Simulation summary

Task: estimate the vdW-DF3-opt2 result for ordered Sn0.25Si0.375Ge0.375 in Cm, #8.
Answer: mixing enthalpy with respect to Cm SnSi3 and Cm SnGe3 -5.501 meV per atom

Task: estimate the SCAN result for ordered Sn0.25Si0.125Ge0.625 in Cm, #8 (remark: doubtful: it includes the strain energy of another functional's geometry).
Answer: mixing enthalpy with respect to Cm SnSi3 and Cm SnGe3 -0.164 meV per atom